Simulation summary

* pristine Ru(0001), TiI4 adsorbed on a full inhibitor layer of aniline (bound by aniline → C6H6N* + ½ H2; 1.9 per nm²), surface cell area 1.57 nm²: r2SCAN+rVV10 minimum interatomic distance between I of the adsorbed molecule and Ru of the substrate surface 2.71 Å, minimum interatomic distance between Ti of the adsorbed molecule and Ru of the substrate surface 2.41 Å, elevation of the precursor's Ti above the highest non-hydrogen atom of the undisturbed layer -0.1 Å, net molecular charge in the adsorbed state (Bader partitioning) -0.17 e